First-principles data

Calculations on a CaMoN4Ti2(10-14) slab in P63/mmc with r2SCAN yield a work function of 3.5 eV. With r2SCAN+rVV10, we obtain for vacancy-ordered double perovskite potassium hexachlorotitanate a formation energy of -2.2 eV per atom. In experiments on K2TiCl6 (Fm-3m), the formation enthalpy is -1747 kJ/mol.